Simulation summary

Task: estimate the r2SCAN+rVV10 result for cubic ScZr$_{3}$O (space group Pm$\bar{3}$m).
Answer: density 5.95 g/cm3, formation energy ΔE$_{cp}$ relative to the most competing phases 138 meV/atom, cohesive energy of the solid 6.18 eV atom⁻¹ and DOS at the Fermi level 1.01 per eV per atom

Q: What does DFT (r2SCAN) give for the (31$\bar{1}$) surface of monoclinic Ta$_{2}$Nb$_{2}$C$_{3}$ (space group C2/m) (remark: on (31−1), O nearest to Nb and Ta, H to Ta)?
A: The dissociation barrier of adsorbed H$_{2}$O (r2SCAN) is 0.53 eV and the r²SCAN transition state energy for dissociative chemisorption of H$_{2}$O is -0.161 eV.